Calculated properties

| formula | space group | case | method | remark | result |
|---|---|---|---|---|---|
| Al-adsorbed fcc Ir(100), 1 Al atom per simulation cell | - | surface area per cell: 118 Å² | PBEsol + Boltzmann transport | the same calculation in r2SCAN missed its lab check | diffuse scattering fraction 1 - p (0 for specular scattering) 0.377; slope of film resistivity versus inverse thickness per surface, thick-film limit 2.77 μΩ cm nm; diffuse-scattering cross-section of a single defect 13.5 Å²; resistivity-thickness product increment from surface defects, per unit areal density (1 nm⁻²), referenced to the clean surface 0.99 μΩ cm nm |
| Pca2₁ ZrO2 with 6.25% Ce on the cation sites | - | (111) film, -3% biaxial strain, one Zr30Ce2O64 SQS | DFT-PBEsol | not checked against measurements | average clamped static dielectric constant 27.5; out-of-plane static relative permittivity of the film, strain-clamped 28.9; mean high-frequency relative permittivity 5.68; static k value along the long a-axis at fixed strain 22.3; strain-clamped static dielectric constant εbb 27.8; κ along the polar axis c (static, fixed strain) 32.4 |
| gaseous MoI(CO)2(NO) | - | - | ωB97X-D3(BJ) | - | total dipole moment 0.59 D |
| alpha-quartz SiO2 | P3221 | interstitial Fe, net spin 4 μB at charge 0 and 3 μB at charge -1 | DFT (r2SCAN) | the spin is unsure; such values missed their lab check | relaxation energy in charge state 0, from the equilibrium geometry of charge state -1 1.53 eV; relaxation energy in charge state -1, from the equilibrium geometry of charge state 0 1.08 eV |
| the reaction SiH2Cl* → SiHCl* + H* on Si-terminated Mo5Si3(110) | - | - | r2SCAN+rVV10//rev-vdW-DF2 | not checked against measurements | ΔE of reaction with adsorbates at infinite separation -0.06 eV |
| substitutional N at the O site in a-InGaZnO with In:Ga:Zn = 1:1:2 | - | charge -1, as a nitride ion, with N bonded to Zn at 1.93 Å, Zn at 1.99 Å, In at 2.08 Å, In at 2.13 Å | DFT (r2SCAN) | a learned potential made the glass | highest harmonic LVM wavenumber of the defect in a rigid host 630 cm^-1; Bader charge q_Bader of that N -1.52 e |
| the gas-phase dissociation NiCl2(AsH3) → NiCl2 + AsH3 | - | - | B2GP-PLYP-D3(BJ)//ωB97X-D3(BJ) | not checked against measurements | D_0 0.70 eV |
| zinc-blende SiGe | F-43m, No. 216 | P_i migration, an ordered alloy, path: the lowest for long-range travel, charge +1 | DFT (r2SCAN) | a rival form or path lies close; not checked against measurements | minimum eigenvalue of ΔPij = Pij(saddle) − ⟨Pij(ground state)⟩, averaged over orientations, P being the elastic dipole tensor (positive for expansion) -12.3 eV; ΔP2 (ΔP1 ≤ ΔP2 ≤ ΔP3), principal values of the saddle-point elastic dipole minus the orientation-averaged ground-state dipole, positive = expansive -0.1 eV; ΔP_max, largest principal elastic dipole of the transition state after subtracting the orientation-averaged ground-state dipole (positive for dilatation of the crystal) 7.0 eV |
| reaction Mo((CH3)3CN)2(N(CH3)2)* → Mo((CH3)3CN)2* + N(CH3)2* on Si-terminated Mo3Si(110) | - | - | rev-vdW-DF2 | this method missed its lab check | activation energy from the adsorbed reactant 0.49 eV |
| Ga2O3 (amorphous) | - | O atom (bonded to 3 Ga at 1.82 to 1.87 Å), quenched structure 1, no defects | DFT (r2SCAN) | such values missed their lab check; a learned potential made the glass | ¹⁷O QCC (C_Q) 4.92 MHz; electric field gradient asymmetry parameter 0.13 |
| the gas-phase silylation AlH(CH3)2 + SiH2Cl2 → Al(SiHCl2)(CH3)2 + H2 | - | - | ωB97M-V//ωB97X-D3(BJ) | not checked against measurements | H(TS) − H(separated reactants) at 298 K on the singlet (S = 0) surface 104.9 kJ/mol |
| *CNH2 → *CNH + *H over Ru(0001) | - | - | optB88-vdW//rev-vdW-DF2 | the same calculation in rev-vdW-DF2 missed its lab check | activation energy from the adsorbed reactant 1.23 eV |
| gas-phase dissociation In(allyl)Me → InMe + allyl | - | - | r2SCAN-D4//ωB97X-D3(BJ) | not checked against measurements | D_0 0.51 eV |
| a-GaZnO (Ga:Zn = 2:1) | - | O vacancy holding one H (charge 0; as H on metal; the missing O was bonded to 2 Ga and 1 Zn; nearest metals Ga at 1.9 Å, Ga at 2.0 Å, Zn at 2.1 Å, Ga at 2.6 Å and Zn at 3.1 Å) | HSE06 on r2SCAN geometries | not checked against measurements; a learned potential made the glass; this form is never the stable one in HSE06 | standard deviation σ of the entire In, Ga and H hyperfine pattern in ESR 90.9 mT; root-mean-square width of the entire electron spin resonance spectrum arising from indium, gallium and hydrogen hyperfine interactions (neglecting the nucleus that broadens it most) 5.0 mT; spin participation number divided by the number of atoms in the cell (N ≈ 170) 0.031 |
| gas-phase dissociative electron attachment e⁻ + AsMe2(NCO) → AsMe(NCO) + CH3⁻ | - | - | B2GP-PLYP-D3(BJ)//ωB97X-D3(BJ) | not checked against measurements | thermochemical reaction threshold ΔE(0 K) 2.70 eV |
| gaseous FeI2(CO)2 | - | name: dicarbonyldiiodoiron | ωB97M-V//ωB97X-D3(BJ) | a ground state's spin is unsure | ΔE(quintet → triplet) excluding zero-point energy 0.30 eV |
| SiCl adsorbed on Rh(211) precovered with 23.4 Si per nm² | - | 1.07 nm² cell | rev-vdW-DF2 | this method missed its lab check on clean surfaces; the surface itself rearranges; the layer rearranges into a lower form than its reference; an adsorbed state may be short-lived | reaction energy to form it from the gases SiH4, HCl and H2 1.89 eV; ΔE_ads relative to the clean surface (positive = weaker adsorption) 5.55 eV |
| the gas-phase dissociation IrCp(CO)2 → Ir(CO)2 + Cp | - | - | ωB97M-V//ωB97X-D3(BJ) | not checked against measurements | D_0 4.02 eV |
| CC(C)NH2 adsorbate on Co(0001) | - | - | rev-vdW-DF2 | - | adsorbate net charge from Bader charge analysis -0.90 e; adsorption-induced work function shift Δφ for a surface area of 0.85 nm² per adsorbate -0.80 eV; ω_max of the adsorbate (harmonic) 3556 cm^-1 |
| Cu2O(100) with 5.6 bridging OH per nm² (a model of copper's native oxide) | - | reaction O-H* + Ru(tmm)(CO)3 → O-Ru(CO)3(tmm·H)* (Ru(tmm)(CO)3 = tricarbonyl(trimethylenemethane)ruthenium) at a full inhibitor layer of (dimethylamino)trimethylsilane (bound by SiMe3(NMe2) + H* → SiC3H9* + C2H7N; 2.8 per nm²), less one molecule per cell,, 1.43 nm² cell, gas at 10 Pa | transition-state theory on r2SCAN+rVV10 | not checked against measurements; with estimated vibrations | Arrhenius activation energy referenced to the adsorbed state at 250 °C 1.17 eV; log10 A (s⁻¹), reaction from the adsorbed state, 250 °C 12.9; decadic logarithm of the rate coefficient in s⁻¹ for reaction out of the adsorbed state at 250 °C 1.6; decadic logarithm of the reverse reaction rate constant, k in s⁻¹, at 250 °C 8.1; log10(forward TOF / s⁻¹) at 250 °C, without the back reaction -5.4 |
| gas-phase dissociative electron attachment e⁻ + (SiMe2O)3 → C6H17O3Si3 (SMILES [CH2][Si]1(C)O[Si](C)(C)O[Si](C)(C)O1) + H⁻ | - | parent molecule: hexamethylcyclotrisiloxane | PBE0-D3(BJ)//ωB97X-D3(BJ) | not checked against measurements | thermochemical reaction threshold ΔE(0 K) 3.63 eV |
| a-InGaZnO4 obtained at a quenching rate of 3 K ps⁻¹ | - | Zn atom (bonded to 4 O; 3.48 Å from the defect) at an O vacancy holding two H (charge 0; as two H on metals; the missing O was bonded to 2 In and 1 Ga; nearest metals Ga at 1.9 Å, In at 2.0 Å, In at 2.5 Å, Zn at 3.1 Å and Ga at 3.4 Å) | LAK on r2SCAN geometries | such values missed their lab check; a learned potential made the glass; the sign means little, as η is near 1 | C_Q (e²qQ/h) of ⁶⁷Zn -21.2 MHz |
| amorphous phase of Hf2Si2O5N2 | - | reaction Si-O + HF → Si-F + H-O of one molecule with one Si-O bond, at one 1.6 Å bond picked for a low transition state, with the attacked Si bonded to 3 O and 1 N, and the leaving O to 1 Si and 1 Hf at an angle of 137° to the bond | r2SCAN+rVV10 | not checked against measurements; a learned potential made the glass; other bonds change too; the search is unsure in glasses with a metal | energy of the unreacted molecule adjacent to the bond vs. the isolated molecule and guest-free glass -0.59 eV |
| Pt2Al3 | P-3m1 | - | r2SCAN + spin-orbit coupling + Boltzmann transport | the same calculation in r2SCAN missed its lab check | a-axis electron mean free path at 295 K, ρλ/ρph 26.4 nm; phonon-limited electron mean free path at 295 K along the c axis, calculated as ρλ divided by the phonon-limited resistivity 27.8 nm; current-weighted electron MFP along a at 295 K 27.4 nm; current-weighted average electronic mean free path in the c direction at 295 K 28.9 nm |